According to DFT (r2SCAN), AuTe₂I in No. 51 ((010) biaxial strain, ε = -3%) has an energy relative to the unstrained cell of 11.50 meV/atom and a mean in-plane stress, positive in tension of -1.945 GPa.
At the PBE+U level, vanadium bismuth gallium oxide (V₂Bi₂Ga₂O₉) in No. 55 shows a formation energy of -2.16 eV/atom.
According to SevenNet-l3i5 (machine-learned potential), lithium aluminum silicide (LiAlSi) in No. 129 has a shear modulus (Hill average) of 15.82 GPa, a Young's modulus (Hill average) of 41.29 GPa, an elastic constant C11 of 71.86 GPa, an elastic constant C12 of 16.88 GPa, an elastic constant C13 of 21.20 GPa and an elastic constant C33 of 56.87 GPa.
According to DFT (PBEsol), intermetallic AuNi₂Sn in No. 187 (cell parameters taken from AuCu₂Sn) has a mean distance to the nearest neighbour of 2.526 Å and a mean distance from the Ni site to its 8 nearest neighbours of 2.584 Å.
In the lab, ZrSiO4 (phase not stated) shows a formation enthalpy of -2033.4 kJ/mol (298 K). At the optB88-vdW level, ZrSiO₄ in No. 164 shows a formation energy of -2.91 eV/atom.
At the PET-OMAD-S (machine-learned potential) level, SrAl2PbO6 in R32 (at 12 GPa) shows a volume of 10.0 Å³/atom.
According to DFT (PBEsol), silver magnesium gallium selenide (AgMg₂GaSe₄) in No. 31 has a computed smallest direct gap of 1.382 eV.
When HfSiO4 (amorphous) is measured, the band gap is 6.0 eV. According to GW (G0W0 from PBE), HfSiO₄ in No. 65 has a computed band gap of 3.74 eV.
At the DFT (PBE) level, tungsten titanium rhenium sulfide (WTi₂ReS₈) in No. 187 shows a largest spin moment on one atom of 0.371 μB.
At the PET-OMAD-S (machine-learned potential) level, ordered PtGe₀.₂₅Si₀.₇₅ in No. 36 ((001) biaxial strain, ε = -0.5%) shows an energy relative to the unstrained cell of 0.469 meV/atom and a mean in-plane stress, positive in tension of -1.059 GPa.
At the DFT (PBEsol) level, intermetallic MoMn in No. 123 shows a density of 9.617 g/cm³, a mean distance to the nearest neighbour of 2.567 Å, a lattice constant a of 2.972 Å, a lattice constant c of 2.950 Å and a mean distance from the Mo site to its 8 nearest neighbours of 2.567 Å.
According to MACE-MPA-0 (machine-learned potential), Sr₂PVO₆ in No. 123 has an elastic constant C44 of 87.90 GPa, a Poisson's ratio (Hill average) of 0.251, a longitudinal speed of sound in a polycrystal of 6.993 km/s, a transverse speed of sound in a polycrystal of 4.034 km/s and an elastic Debye temperature of 590.8 K.
At the PBE+D3(BJ) level, gallium aluminum antimonide (Ga₂AlSb₃) in No. 44 (under an applied pressure of 3 GPa) shows a volume of 27.8 Å³/atom.
According to DFT (PBE), RuFe in Cmmm has a volume of 13.2 Å³/atom.
According to r2SCAN+D3(BJ), tungsten selenide (WSe₃) in No. 191 has a density of 5.494 g/cm³, a mean distance to the nearest neighbour of 2.455 Å, a lattice constant a of 9.505 Å, a lattice constant c of 4.876 Å and a shortest distance from W to another atom of 2.438 Å.
At the DFT (PBE) level, Na8Al3InPb4 in P-6m2 shows a volume of 29.6 Å³/atom.